First-principles data

## bare Cu(111), ordered monolayer of the alcohol C12H26O (R-OH → RO* + ½ H2, R = dodecyl)
r2SCAN+rVV10 on rev-vdW-DF2 geometries results
remark: this kind of calculation missed its lab check
packing density with the lowest energy per molecule (out of 3.64, 4.55 and 5.21): 3.64 molecules/nm²